Calculated properties

PbGeTe2 (R3m) by r²SCAN → bulk modulus 33 GPa